Simulation summary

Within r²SCAN, MgF2 (P-31m) is found to have a net moment of 0.0 μB/atom.
ZrCl4 (Pca21) was studied in HSE06+D3, where its net moment equals 0.0 μB/atom.
Ag2ScInF12 (P-1, triclinic) was studied in r²SCAN, where its net moment equals 0.0 μB/atom.
Cs2AgCl (R-3m, rhombohedral) was studied in r²SCAN, where its net moment equals 0.0 μB/atom.
Within GGA-PBEsol, MgNb2O5 (Cmcm, orthorhombic) is found to have a net moment of 0.0 μB/atom.
Within r2SCAN+rVV10, PdPtSe4 (C2/m, monoclinic) is found to have a net moment of 0.0 μB/atom.
Within GGA-PBE, ScNi4As2 (P4_2/mnm, tetragonal) is found to have a net moment of 0.0 μB/atom.
Li5TiP3 (C2/m) was studied in r2SCAN+rVV10, where its net moment equals 0.0 μB/atom.
Within r²SCAN, Zr4BSe3 (R3m, rhombohedral) is found to have a net moment of 0.0 μB/atom.
Within r2SCAN+rVV10, Zr2B2S (P63/mmc) is found to have a net moment of 0.0 μB/atom.
HgI3 (Pmmn, orthorhombic) was studied in r2SCAN+D4, where its net moment equals 0.0 μB/atom.
Within r²SCAN, Na2O (P6_3mc, hexagonal) is found to have a net moment of 0.0 μB/atom.
Within r2SCAN+rVV10, Sr2Zn2I (R-3m) is found to have a net moment of 0.0 μB/atom.
Within r2SCAN+U, Cs2RbFeF6 (Fm-3m, cubic) (remark: the magnetic order is undecided) is found to have a net moment of 0.5 μB/atom.
Within r2SCAN+rVV10, Mg2Al2PbC2 (P-3m1, trigonal) is found to have a net moment of 0.0 μB/atom.
AgF3 (P212121) was studied in r2SCAN+rVV10, where its net moment equals 0.0 μB/atom.